Simulation summary

At the DFT (PBEsol) level, Mg substituting for Zn (11-fold site) in LaPt4Zn6 [P-6m2] (1 in 18) shows a density of states within about 0.4 eV of the Fermi level of 0.363 states/eV per atom.
At the r2SCAN meta-GGA level, Zn2Cu2Ca3Sb4 [No. 164] (remark: doubtful: the average over energy may be far from the value at the Fermi level itself, and can even change the other way) shows a density of states within about 0.4 eV of the Fermi level of 0.067 states/eV per atom.
At the HSE06 hybrid DFT level, a Mg substitutional on Al in MAX-phase AlTi2N (1/8 substitution) shows a density of states within about 0.4 eV of the Fermi level of 0.338 states/eV per atom.
At the SCAN+rVV10 level, a C substitutional on O (site 3 of 3) in Nb4Ba3KO12 [No. 123] (1/24 substitution) shows a density of states within about 0.4 eV of the Fermi level of 0.190 states/eV per atom.
According to HISS, La2MgN2 [No. 139] has a density of states within about 0.4 eV of the Fermi level of 0.249 states/eV per atom.
According to HISS, a neutral Ag antisite on the Zr site (13-fold site) in Zn2AgZr3 [No. 123] (24 atoms per supercell) has a density of states within about 0.4 eV of the Fermi level of 0.529 states/eV per atom.
According to rVV10, Cl substituting for S (next to 1 Ti) in Ti2Sn3S6Se4 [P-1] (1 in 12) has a density of states within about 0.4 eV of the Fermi level of 0.206 states/eV per atom.
According to r2SCAN meta-GGA, Mn substituting for V (site 1 of 3) in Ti5V3Al2N6 [P3m1] (16.7% Mn) (remark: doubtful: the cells may be in different spin or electronic states, so their differences needn't come from the stated change) has a density of states within about 0.4 eV of the Fermi level of 0.459 states/eV per atom.
According to r2SCAN+rVV10+SOC, Y6AsSe5 [No. 12] has a density of states within about 0.4 eV of the Fermi level of 0.436 states/eV per atom.
At the r2SCAN meta-GGA level, a Co substitutional on Pd (next to 12 Pd) in Pd7Ca [No. 225] (1/28 substitution) shows a density of states within about 0.4 eV of the Fermi level of 0.963 states/eV per atom and a largest spin moment on one atom of 2.388 μB.
According to r2SCAN meta-GGA, a neutral Hf antisite on the In site in In2PtHf6 [No. 189] (27 atoms per supercell) has a density of states within about 0.4 eV of the Fermi level of 0.804 states/eV per atom.
At the r2SCAN meta-GGA level, a neutral vacancy on the Pd sublattice (site 1 of 4) in Cu3Pd7 [No. 12] (30 atoms per supercell) shows a density of states within about 0.4 eV of the Fermi level of 0.992 states/eV per atom.
At the r2SCAN meta-GGA level, substitutional Nb (14-fold site) in Cr [No. 223] (1/32 substitution) shows a density of states within about 0.4 eV of the Fermi level of 0.712 states/eV per atom.
According to rev-vdW-DF2, AgAu5 [No. 187] (remark: doubtful) has a density of states within about 0.4 eV of the Fermi level of 0.328 states/eV per atom.
According to r2SCAN meta-GGA, Mo13W2 [No. 2] has a density of states within about 0.4 eV of the Fermi level of 0.578 states/eV per atom.
According to r2SCAN meta-GGA, a neutral Sc vacancy (13-fold site) in Sc3Pd2Ge4 [C2/m] (27-atom cell) has a density of states within about 0.4 eV of the Fermi level of 0.444 states/eV per atom.
According to HSE06 hybrid DFT, Nb substituting for Ti in A15 Ti3Ir [Pm-3n] (1 in 24) (remark: doubtful: the cells may differ in a second way, such as a distortion that only some of them made, so their differences needn't come from the stated change) has a density of states within about 0.4 eV of the Fermi level of 0.770 states/eV per atom.
According to DFT-LDA, a Hf substitutional on Sc in InZr4Sc [No. 12] (1/6 substitution) has a density of states within about 0.4 eV of the Fermi level of 1.205 states/eV per atom.
At the BEEF-vdW level, a neutral Cu antisite on the Pd site (next to 6 Cu and 6 Pd) in Cu4Pd5 [No. 139] (27 atoms per supercell) shows a density of states within about 0.4 eV of the Fermi level of 0.817 states/eV per atom.
At the HSE06 hybrid DFT level, a N substitutional on C in V2TiC2 [No. 71] (7.14% N doping) shows a density of states within about 0.4 eV of the Fermi level of 0.282 states/eV per atom.
At the DFT (PBEsol) level, In2AgZr [No. 123] shows a density of states within about 0.4 eV of the Fermi level of 0.389 states/eV per atom.
At the r2SCAN meta-GGA level, a P substitutional on Te (4-fold site) in Zr4BTe4 [No. 12] (1/12 substitution) shows a density of states within about 0.4 eV of the Fermi level of 0.357 states/eV per atom.
According to DFT (PBEsol), a Mg substitutional on Zn in ZnAuZr2 [No. 139] (1/8 substitution) has a density of states within about 0.4 eV of the Fermi level of 0.922 states/eV per atom.
At the HSE06 hybrid DFT level, a neutral vacancy on the Cu sublattice (4-fold site) in Ga4Cu3La2Ge [No. 115] (40 atoms per supercell) shows a density of states within about 0.4 eV of the Fermi level of 0.319 states/eV per atom.
According to vdW-DF3-opt2, TiCuGe [No. 62] has a density of states within about 0.4 eV of the Fermi level of 0.640 states/eV per atom.
According to r2SCAN meta-GGA, a neutral Sr interstitial in Pd7Sr3Si2 [No. 12] (36 atoms per supercell) has a density of states within about 0.4 eV of the Fermi level of 0.383 states/eV per atom.
According to MS2, SnGaBaSb3 [No. 11] has a density of states within about 0.4 eV of the Fermi level of 0.225 states/eV per atom.
At the r2SCAN+SOC level, ScLa2Ge2 [No. 127] shows a density of states within about 0.4 eV of the Fermi level of 0.747 states/eV per atom.
At the r2SCAN meta-GGA level, Hf substituting for Zr (next to 3 Mg, 3 Sc and 6 Zr) in Mg3ScZr2 [C2/m] (1 in 12) shows a density of states within about 0.4 eV of the Fermi level of 0.871 states/eV per atom.
At the DFT-LDA level, a P substitutional on Se (site 1 of 2) in ScMgSe2 [No. 160] (1/14 substitution) shows a density of states within about 0.4 eV of the Fermi level of 0.512 states/eV per atom.
At the optB88-vdW level, Ir3Ca5S12 [No. 189] shows a density of states within about 0.4 eV of the Fermi level of 0.614 states/eV per atom.
At the DFT (PBEsol) level, Cr3Al4 [I4/mmm] shows a density of states within about 0.4 eV of the Fermi level of 0.546 states/eV per atom, a spin polarisation near the Fermi level of -8.99 % and a largest spin moment on one atom of 1.844 μB.